SrCa3Hf4Sb8 (R-3m, rhombohedral), at 2 gigapascals by HSE06 hybrid DFT → density of states within about 0.4 eV of the Fermi energy 0.161 states/eV per atom
Ti6ZnBi2 (P-62m) by SevenNet-0 (machine-learned potential) → bulk modulus B0 111 GPa
Sc2MnRh3 (P-3m1) by r2SCAN meta-GGA → ΔEf -0.92 eV/atom
LiBa4Nb3O12 (Im-3m, cubic) by mBJ → average electron effective mass 1.10 m₀
MnRu2Ga (R-3m, rhombohedral), +1.5% equibiaxial strain in (10-10), other strain components zero by GGA-PBEsol → magnetic moment per atom 0.00 μB/atom
Ag2CuPS4 (Aem2, orthorhombic) by HSE06 hybrid DFT → mass density 4.486 g/cm3, mean nearest-neighbor separation 2.213 Å, lattice constant a 8.034 Å, b-axis length 7.911 Å, unit cell dimension c 10.21 Å
Ba2AlAgO4 (P4/mmm, tetragonal) by SevenNet-0 (machine-learned potential) → shear modulus (VRH average) 35.39 GPa, isotropic Young's modulus in the Voigt–Reuss–Hill (VRH) scheme 92.23 GPa, single-crystal elastic constant C11 120.3 GPa, single-crystal elastic constant C12 60.28 GPa, single-crystal elastic constant C13 54.23 GPa, single-crystal elastic constant C33 125.2 GPa
CrB-type yttrium monosilicide (Cmcm, orthorhombic), +0.75% shear deformation between [001] and [010] by rMGGAC → density of states within about 0.2 eV of the Fermi energy 0.446 states/eV per atom, mean Fermi velocity ⟨vF⟩ 4.998 10⁵ m/s
TiCo4Pt (F-43m), -1.5% biaxial strain in the (111) plane, other dimensions held by HSE06 hybrid DFT → calculated E_gap 0.00 eV
H8Co3P2O12 (P21/c, monoclinic) by r2SCAN meta-GGA → maximum atom-resolved spin moment 2.656 μ_B
Cd3SSeTe (Imm2, orthorhombic) by TASK → density of states within about 0.2 eV of the Fermi energy 0.064 states/eV per atom
corundum-type indium(III) sulfide, +1.5% [0001] uniaxial strain, lateral dimensions fixed by GLLB-SC → average electron effective mass 0.11 m₀
MgGeIn2O5 (P3m1, trigonal) by rev-vdW-DF2 → ΔEf -1.65 eV/atom
MnCo5Ga2 (I4/mmm, tetragonal), biaxially strained by -1% in the (110) plane by PBEsol+DMFT → largest long-lived d-shell local moment in the paramagnetic state 3.239 μ_B, maximum instantaneous local moment of a d shell 3.471 μ_B
Na2MnSnSe4 (I-4, tetragonal) by DFT-LDA → maximum atom-resolved spin moment 4.178 μ_B
TaAg2Al5 (I4/mmm, tetragonal) by AM05 → density of states within about 0.2 eV of the Fermi energy 0.318 states/eV per atom
Al2STe2 (Imm2) by r2SCAN meta-GGA → directionally averaged hole effective mass (harmonic mean) 0.615 m₀, shear modulus (VRH average) 17.73 GPa, isotropic Young's modulus in the Voigt–Reuss–Hill (VRH) scheme 43.21 GPa, ν_VRH 0.218, longitudinal wave velocity of the polycrystalline aggregate 3.586 km s⁻¹
Zr6O3N (R32, rhombohedral), ordering with R32 symmetry, 50% of pairs unlike by r2SCAN meta-GGA → calculated E_gap 0.00 eV
ZrPt2In (P4/mmm, tetragonal) by r2SCAN+SOC → calculated E_gap 0.00 eV
V3GaO8 (Cm, monoclinic), AFM stacking of FM (010) layers by GAM → density of states within about 0.4 eV of the Fermi energy 0.281 states/eV per atom, maximum atom-resolved spin moment 1.011 μ_B
D03 triiron aluminide, -3.6% [111] uniaxial strain, lateral dimensions fixed by PBEsol+SOC → magnetic moment per atom 1.37 μB/atom; vs experiment: unstrained Fe3Al (Fm-3m): saturation moment per atom = 1.3 μB
Sc2TaC2 (C2/c, monoclinic) by HISS+SOC → calculated E_gap 0.00 eV
V2Fe3Sn3 (Pmmm, orthorhombic) by r2SCAN meta-GGA → magnetic moment per atom 0.98 μB/atom
HfCo3B2 (P6/mmm) by optB88-vdW → calculated E_gap 0.00 eV
NbWS3Se (R3m, rhombohedral) by rMS-RPBEl → density of states within about 0.2 eV of the Fermi energy 0.449 states/eV per atom
Ta6Al7 (R-3m, rhombohedral), -1% [11-20] uniaxial strain by r2SCAN meta-GGA → unit cell dimension c 27.71 Å, mass density 10.19 g/cm3, mean nearest-neighbor separation 2.627 Å, shortest Al–X distance (X in the first shell) 2.503 Å, longest Al bond length in the first coordination shell 3.051 Å, avg. transverse strain εT 0.240 %
NiAu7 (I4/mmm, tetragonal) by PBEsol+DMFT → largest long-lived d-shell local moment in the paramagnetic state 0.520 μ_B, maximum instantaneous local moment of a d shell 0.998 μ_B, mass enhancement factor 1.899
Al3Ga2N5 (I-4m2, tetragonal) by r2SCAN meta-GGA → V/N 10.8 A^3/atom
dicyanogen (Pbca, orthorhombic), biaxially strained by +1% in the (001) plane by evGW@r2SCAN → calculated E_gap 10.04 eV
hexagonal delafossite ScCuO2, -0.75% [0001] uniaxial strain by HLE17 → average electron effective mass 1.52 m₀
TiPtAl2 (P4/mmm, tetragonal) by PET-OMat-S (machine-learned potential) → lowest ω_opt(Γ) (< 0 if imaginary) 117.6 cm-1
CdHg4Te5 (I-4) by r2SCAN meta-GGA → single-crystal elastic constant C44 19.99 GPa, ν_VRH 0.346, longitudinal wave velocity of the polycrystalline aggregate 2.837 km s⁻¹, polycrystalline shear wave velocity 1.376 km s⁻¹, θD^el 140.0 K